{"compound": "LaNiCuSi2", "space_group": "#129", "method": "PET-OMat-S (machine-learned potential)", "lowest optical phonon frequency at Γ (imaginary shown as negative) [cm^-1]": 98.30}
{"compound": "MgTi2Ir2", "space_group": "#127", "method": "MACE-MPA-0 (machine-learned potential)", "lowest optical phonon frequency at Γ (imaginary shown as negative) [cm^-1]": 55.01}
{"compound": "MgPdF4", "space_group": "Cmmm", "method": "GGA-PBEsol", "lowest optical phonon frequency at Γ (imaginary shown as negative) [cm^-1]": -131.8}
{"compound": "Mg2Cd2S3Te", "space_group": "#156", "method": "PET-OMat-S (machine-learned potential)", "lowest optical phonon frequency at Γ (imaginary shown as negative) [cm^-1]": 34.91}
{"compound": "IrCo2Cu2Al5", "space_group": "C2/m", "method": "GGA-PBEsol", "lowest optical phonon frequency at Γ (imaginary shown as negative) [cm^-1]": 98.49}
{"compound": "NbPd7", "space_group": "#139", "method": "GGA-PBEsol", "lowest optical phonon frequency at Γ (imaginary shown as negative) [cm^-1]": 112.0}
{"compound": "V4AuCuC2", "space_group": "#187", "method": "PET-OMAD-S (machine-learned potential)", "lowest optical phonon frequency at Γ (imaginary shown as negative) [cm^-1]": 66.30}
{"compound": "SrMgGaGe2", "space_group": "I-4m2", "method": "GGA-PBEsol", "lowest optical phonon frequency at Γ (imaginary shown as negative) [cm^-1]": 85.00}
{"compound": "Mg2Zn3Se5", "space_group": "I-4m2", "method": "PET-MAD-S 1.6 (machine-learned potential)", "lowest optical phonon frequency at Γ (imaginary shown as negative) [cm^-1]": 46.00}
{"compound": "LaZn5Ga2", "space_group": "#71", "method": "GGA-PBEsol", "lowest optical phonon frequency at Γ (imaginary shown as negative) [cm^-1]": -29.69}
{"compound": "NiSbO2", "space_group": "#20", "method": "GGA-PBEsol", "lowest optical phonon frequency at Γ (imaginary shown as negative) [cm^-1]": 71.50}
{"compound": "TaB2", "space_group": "#141", "method": "GGA-PBEsol", "lowest optical phonon frequency at Γ (imaginary shown as negative) [cm^-1]": 148.3}
{"compound": "Sc4ZrRh5", "space_group": "#123", "method": "GGA-PBEsol", "lowest optical phonon frequency at Γ (imaginary shown as negative) [cm^-1]": 53.95}
{"compound": "Ba2CuZn", "space_group": "Amm2", "method": "GGA-PBEsol", "lowest optical phonon frequency at Γ (imaginary shown as negative) [cm^-1]": 55.28}
{"compound": "HfRhAs", "space_group": "#189", "method": "GGA-PBEsol", "lowest optical phonon frequency at Γ (imaginary shown as negative) [cm^-1]": 57.63}
{"compound": "YRh2Ga2", "space_group": "P4/nmm", "method": "PET-OMAD-S (machine-learned potential)", "lowest optical phonon frequency at Γ (imaginary shown as negative) [cm^-1]": 39.51}
{"compound": "SrBiO2Cl", "space_group": "#11", "method": "MACE-MPA-0 (machine-learned potential)", "lowest optical phonon frequency at Γ (imaginary shown as negative) [cm^-1]": 60.27}
{"compound": "In4PAsSb2", "space_group": "P3m1", "method": "MACE-MPA-0 (machine-learned potential)", "lowest optical phonon frequency at Γ (imaginary shown as negative) [cm^-1]": 30.73}
{"compound": "ZrWO4", "space_group": "I41/amd", "method": "PET-OMAD-S (machine-learned potential)", "lowest optical phonon frequency at Γ (imaginary shown as negative) [cm^-1]": 62.26}
{"compound": "Ti2CoGa3", "space_group": "#194", "method": "PET-OMat-S (machine-learned potential)", "lowest optical phonon frequency at Γ (imaginary shown as negative) [cm^-1]": 78.72}
{"compound": "ZrNiZn3", "space_group": "P21/m", "method": "GGA-PBEsol", "lowest optical phonon frequency at Γ (imaginary shown as negative) [cm^-1]": 91.13}
{"compound": "Sc2Ni6B", "space_group": "#225", "method": "GGA-PBEsol", "lowest optical phonon frequency at Γ (imaginary shown as negative) [cm^-1]": 117.8}
{"compound": "Ba2LaRhO6", "space_group": "Fm-3m", "method": "GGA-PBEsol", "lowest optical phonon frequency at Γ (imaginary shown as negative) [cm^-1]": -94.68}
{"compound": "K2RuCl4Br2", "space_group": "#139", "method": "GGA-PBEsol", "lowest optical phonon frequency at Γ (imaginary shown as negative) [cm^-1]": -27.76}
{"compound": "Au2InSn", "space_group": "#59", "method": "PET-OMAD-S (machine-learned potential)", "lowest optical phonon frequency at Γ (imaginary shown as negative) [cm^-1]": 33.87}
{"compound": "Fe3CoPt4", "space_group": "#123", "method": "GGA-PBEsol", "lowest optical phonon frequency at Γ (imaginary shown as negative) [cm^-1]": 55.76}
{"compound": "Cd2ZnS2Te", "space_group": "#8", "method": "PET-OMat-S (machine-learned potential)", "lowest optical phonon frequency at Γ (imaginary shown as negative) [cm^-1]": 40.85}
{"compound": "SrScSn", "space_group": "#129", "method": "PET-OMAD-S (machine-learned potential)", "lowest optical phonon frequency at Γ (imaginary shown as negative) [cm^-1]": 76.28}
{"compound": "Na2LiRhH6", "space_group": "#225", "method": "GGA-PBEsol", "lowest optical phonon frequency at Γ (imaginary shown as negative) [cm^-1]": 165.3, "one-third of the trace of the high-frequency dielectric tensor": 4.297, "n∞ (orientational average)": 2.073, "birefringence Δn (ne − no)": 0.000}
{"compound": "Ta4Ga2N", "space_group": "Pbam", "method": "GGA-PBEsol", "lowest optical phonon frequency at Γ (imaginary shown as negative) [cm^-1]": 62.10}
{"compound": "CdHg2Zn2S5", "space_group": "#160", "method": "PET-OMat-S (machine-learned potential)", "lowest optical phonon frequency at Γ (imaginary shown as negative) [cm^-1]": 23.55}
{"compound": "PdNi2", "space_group": "#164", "method": "MEAM (force field)", "lowest optical phonon frequency at Γ (imaginary shown as negative) [cm^-1]": 58.62}